Simulation summary

Sc2InN3 (P-3m1) by LDA (remark: doubtful: it includes the strain energy of another functional's geometry) -> formation energy -1.54 eV/atom
SrPbSiGeO6 (Pmmm), +3% biaxial strain in the (001) plane by PBE+D3(BJ) -> volume 11.4 Å³/atom
CuGaAsCl (I212121) by GGA-PBE -> lowest optical phonon at the zone centre (negative if imaginary) -32.55 cm⁻¹
Cd4Hg2SSe5 (P3m1) by HSE06+D3(BJ) -> theoretical smallest direct gap 0.792 eV
VS2, two-dimensional structure, uniaxial strain εyy = +3%, y in-plane and ⊥ shortest lattice vector by r²SCAN -> work function 5.65 eV
Hg2SSe (P3m1), +1% uniaxial strain along [0001] by HSEsol -> theoretical band gap 0.00 eV
Sr2HfPbO6 (P4/mmm) by SevenNet-l3i5+D3(BJ) (machine-learned potential) -> volume 14.7 Å³/atom
MoCu (R-3m) by PBE+SOC -> density of states within about 0.2 eV of the Fermi level 0.731 states/eV per atom, mean Fermi velocity 5.764 10⁵ m/s
B3NPAs (P3m1) by GGA-PBEsol (remark: doubtful: it includes the strain energy of another functional's geometry) -> formation energy -0.10 eV/atom
SnSi3 (P3m1) by r²SCAN -> theoretical band gap 0.22 eV
WMoS4, sheet, on the lattice of WMoSe4 by Stillinger-Weber (force field) (remark: without LO-TO splitting) -> highest zone-center phonon 494 cm-1
GeSiO4 (Imm2), at a pressure of 2.5 GPa by HSE06@PBE -> theoretical band gap 6.26 eV
elpasolite Cs2NaScCl6 by GGA-PBEsol -> electron effective mass 2.64 m_e
Co3NiB2 (Fmm2) by PET-OMat-S (machine-learned potential) -> volume 8.7 Å³/atom
PtNiGeSi (Pm), under biaxial strain of -1% in the (100) plane by GGA-PBEsol -> density of states within about 0.2 eV of the Fermi level 0.246 states/eV per atom, mean in-plane stress, positive in tension -2.623 GPa
Sr2Ti2O5Te (I422), at 2 GPa by TPSS -> theoretical band gap 0.00 eV
portlandite (CaH2O2), +4.5% (0001) biaxial strain, out-of-plane dimension fixed by LDA -> mean electronic relative permittivity 2.728, long-wavelength refractive index (mean over directions) 1.652, birefringence (extraordinary less ordinary index) -0.095 [experiment: unstrained CaH2O2 (P-3m1): refractive index = 1.574 (at 589 nm); unstrained CaH2O2 (portlandite, P-3m1): size of the birefringence = 0.029 (optically negative)]
CaCl2 (R-3m) by LDA+SOC -> theoretical band gap 4.88 eV [experiment: CaCl2 (Pnnm): band gap = 10.5 eV (single crystal, XPS and quantum yield)]
SnGeSb4Te8, two-dimensional structure by GGA-PBEsol -> electron affinity 4.21 eV
Ga3PAsSb (P3m1), in the In3PAsSb lattice by LDA -> bulk modulus 21 GPa
Tl2LiSbI6 (Fm-3m) by GGA-PBEsol -> electron effective mass 0.35 m_e
Cd2ZnS2Se (P3m1), under biaxial strain of +2.25% in the (0001) plane by GGA-PBEsol -> hole mass (harmonic mean over directions) 0.294 m_e, energy relative to the unstrained cell 6.502 meV/atom, mean in-plane stress, positive in tension 2.067 GPa
CaSn2CdO4 (Pm), at a pressure of 3 GPa by LDA (remark: doubtful) -> hole mass (harmonic mean over directions) 2.544 m_e
GaS, two-dimensional structure by GGA-PBEsol -> electron effective mass 0.21 m_e